DFT results

## RhCl(CO)2* → RhCl(CO)* + CO* on NH-precovered Rh(111) (6.0 NH/nm²), supercell area of 1.01 nm²
harmonic transition-state theory on r²SCAN+rVV10//rev-vdW-DF2 results
remark: the same calculation in rev-vdW-DF2 missed its lab check on clean surfaces' barriers; the layer rearranges into a higher form than its reference, and a lower one may exist; the slab's lower magnetic state isn't used; may be too fast, as any rise to the separated fragments isn't counted
log10 of the forward rate constant in s⁻¹ at 200 °C: 8.5
log10 of the forward rate constant in s⁻¹ at 300 °C: 9.3
log10 of the forward rate constant in s⁻¹ at 400 °C: 9.8
log10 of the reactive uptake coefficient at 300 °C, excluding site blocking by the layer: 0.0

## dissociation of adsorbed CH2CH into adsorbed CH2C and H on the Al/Ni-terminated NiAl(110) surface
harmonic transition-state theory on rev-vdW-DF2 results
remark: this method missed its lab check on barriers
log10 of the forward rate constant in s⁻¹ at 200 °C: 8.8
log10 of the forward rate constant in s⁻¹ at 300 °C: 9.6
log10 of the forward rate constant in s⁻¹ at 400 °C: 10.2
log10 k_b (s⁻¹ per site, unit coverages) at 300 °C: 8.0

## decomposition of surface-bound MoOBr to surface-bound MoO and bromine adatom on Mo(111)
harmonic transition-state theory on optB88-vdW//rev-vdW-DF2 results
remark: the same calculation in rev-vdW-DF2 missed its lab check on barriers
log10 of the forward rate constant in s⁻¹ at 200 °C: 9.0
log10 of the forward rate constant in s⁻¹ at 300 °C: 9.7
log10 of the forward rate constant in s⁻¹ at 400 °C: 10.2
log10 k_b (s⁻¹ per site, unit coverages) at 300 °C: 8.6

## the reaction cyclo[C(CH2CH3)CH2CH2CH2CH2CH2]* → cyclo[C(CH2CH3)CH2CH2CH2CH2CH]* + H* on Ru(10-11)
harmonic transition-state theory on RPBE//rev-vdW-DF2 results
log10 of the forward rate constant in s⁻¹ at 200 °C: 11.6
log10 of the forward rate constant in s⁻¹ at 300 °C: 12.0
log10 of the forward rate constant in s⁻¹ at 400 °C: 12.2
log10 k_b (s⁻¹ per site, unit coverages) at 300 °C: 7.0

## dissociation of Al(N(CH3)2)Cl* into Al(N(CH3)2)* and Cl* on Al/Co-terminated CoAl(110)
harmonic transition-state theory on RPBE//rev-vdW-DF2 results
log10 of the forward rate constant in s⁻¹ at 200 °C: 9.3
log10 of the forward rate constant in s⁻¹ at 300 °C: 10.0
log10 of the forward rate constant in s⁻¹ at 400 °C: 10.5
log10 k_b (s⁻¹ per site, unit coverages) at 300 °C: 8.7

## C2H2(a) → 2 CH(a) over the Al/Sc-terminated Al3Sc(111) facet
harmonic transition-state theory on RPBE//rev-vdW-DF2 results
log10 of the forward rate constant in s⁻¹ at 200 °C: 1.3
log10 of the forward rate constant in s⁻¹ at 300 °C: 3.3
log10 of the forward rate constant in s⁻¹ at 400 °C: 4.8
log10 k_b (s⁻¹ per site, unit coverages) at 300 °C: 7.9
log10 of the reactive sticking coefficient at 300 °C: 0.0

## cyclo[CH2CH2CHCHCH2CHCHCH]* → cyclo[CH2CHCHCHCH2CHCHCH]* + H* on Al-terminated θ-CuAl2(001)
harmonic transition-state theory on rev-vdW-DF2 results
remark: this method missed its lab check on barriers
log10 of the forward rate constant in s⁻¹ at 200 °C: 2.0
log10 of the forward rate constant in s⁻¹ at 300 °C: 3.9
log10 of the forward rate constant in s⁻¹ at 400 °C: 5.3
log10 k_b (s⁻¹ per site, unit coverages) at 300 °C: 4.7

## reaction (MeCp)* + O* → cyclo[C(CH2)CHCHCHCH]* + OH* on Ir(211)
harmonic transition-state theory on RPBE//rev-vdW-DF2 results
log10 of the forward rate coefficient in s⁻¹ per surface site at 200 °C, for unit coverages of the reactants: -4.1
log10 of the forward rate coefficient in s⁻¹ per surface site at 300 °C, for unit coverages of the reactants: -1.2
log10 of the forward rate coefficient in s⁻¹ per surface site at 400 °C, for unit coverages of the reactants: 0.9
log10 k_b (s⁻¹ per site, unit coverages) at 300 °C: -1.1

## elementary step AlH3F* + TiF3* → TiHF3* + AlH2F* on the Al-terminated (110) surface of γ-TiAl
harmonic transition-state theory on rev-vdW-DF2 results
remark: this method missed its lab check on barriers; a bond is so stretched that an adsorbate may be little more than its pieces; the barrier may be far too high, as the path may not begin at the reactant's lowest pose; the path may not begin at the reactant's pose
log10 of the forward rate coefficient in s⁻¹ per surface site at 200 °C, for unit coverages of the reactants: 5.7
log10 of the forward rate coefficient in s⁻¹ per surface site at 300 °C, for unit coverages of the reactants: 6.9
log10 of the forward rate coefficient in s⁻¹ per surface site at 400 °C, for unit coverages of the reactants: 7.7
log10 k_b (s⁻¹ per site, unit coverages) at 300 °C: 5.0

## chlorine transfer from adsorbed SiCl2OCH(CH2N(CH3)2)(CH3) to the Ni/Si-terminated NiSi(111) surface leaving adsorbed SiClOCH(CH2N(CH3)2)(CH3)
harmonic transition-state theory on r²SCAN+rVV10//rev-vdW-DF2 results
remark: the same calculation in rev-vdW-DF2 missed its lab check on barriers
log10 of the forward rate constant in s⁻¹ at 200 °C: 11.1
log10 of the forward rate constant in s⁻¹ at 300 °C: 11.4
log10 of the forward rate constant in s⁻¹ at 400 °C: 11.6
log10 k_b (s⁻¹ per site, unit coverages) at 300 °C: 5.1

## scission of surface-bound COH into surface-bound OH and a carbon adatom on the Si termination of Mo3Si(110)
harmonic transition-state theory on rev-vdW-DF2 results
remark: this method missed its lab check on barriers
log10 of the forward rate constant in s⁻¹ at 200 °C: 4.2
log10 of the forward rate constant in s⁻¹ at 300 °C: 5.6
log10 of the forward rate constant in s⁻¹ at 400 °C: 6.6
log10 k_b (s⁻¹ per site, unit coverages) at 300 °C: 1.4

## Si2Cl6(ads) → 2 SiCl3(ads) on NbSi2(10-12) with Si termination
harmonic transition-state theory on rev-vdW-DF2 results
remark: this method missed its lab check on barriers; the path may rise further; only an estimate, as no saddle converged
log10 of the forward rate constant in s⁻¹ at 200 °C: 8.9
log10 of the forward rate constant in s⁻¹ at 300 °C: 9.5
log10 of the forward rate constant in s⁻¹ at 400 °C: 9.8
log10 k_b (s⁻¹ per site, unit coverages) at 300 °C: -2.6
log10 of the reactive sticking coefficient at 300 °C: -3.4

## reaction CH3C(CH3)NC(CH3)NC(CH2)CH2* + O* → CH3C(CH2)NC(CH3)NC(CH2)CH2* + OH* on the Cu(111) surface
harmonic transition-state theory on r²SCAN+rVV10//rev-vdW-DF2 results
remark: the same calculation in rev-vdW-DF2 missed its lab check on barriers
log10 of the forward rate coefficient in s⁻¹ per surface site at 200 °C, for unit coverages of the reactants: 11.1
log10 of the forward rate coefficient in s⁻¹ per surface site at 300 °C, for unit coverages of the reactants: 11.2
log10 of the forward rate coefficient in s⁻¹ per surface site at 400 °C, for unit coverages of the reactants: 11.2
log10 k_b (s⁻¹ per site, unit coverages) at 300 °C: 5.7

## the reaction SiBrCH3* → CH3* + SiBr* on Si-terminated C54-TiSi2(111)
harmonic transition-state theory on RPBE//rev-vdW-DF2 results
log10 of the forward rate constant in s⁻¹ at 200 °C: -1.6
log10 of the forward rate constant in s⁻¹ at 300 °C: 1.0
log10 of the forward rate constant in s⁻¹ at 400 °C: 2.8

## the reaction CH3CH2CH2CH* → CH3CH2CH2C* + H* on Ni(111)
harmonic transition-state theory on RPBE//rev-vdW-DF2 results
log10 of the forward rate constant in s⁻¹ at 200 °C: 13.0
log10 of the forward rate constant in s⁻¹ at 300 °C: 13.1
log10 of the forward rate constant in s⁻¹ at 400 °C: 13.1
log10 k_b (s⁻¹ per site, unit coverages) at 300 °C: 7.6

## reaction Co(cyclo[C(CHCH3)CHCHCHCH])(EtCp)* → Co(EtCp)* + cyclo[C(CHCH3)CHCHCHCH]* on Si-terminated CoSi2(111)
harmonic transition-state theory on optB88-vdW//rev-vdW-DF2 results
remark: the same calculation in rev-vdW-DF2 missed its lab check on barriers; the saddle is mainly another motion than the bond's breaking
log10 of the forward rate constant in s⁻¹ at 200 °C: -4.8
log10 of the forward rate constant in s⁻¹ at 300 °C: -1.6
log10 of the forward rate constant in s⁻¹ at 400 °C: 0.6
log10 k_b (s⁻¹ per site, unit coverages) at 300 °C: -13.2